single Ge atom adsorbed on Pt(111) by r²SCAN+rVV10 (remark: not checked against measurements; the program warned about an electronic state) -> ΔE$_{ads}$ from the free atom (negative = exothermic) -5.786 eV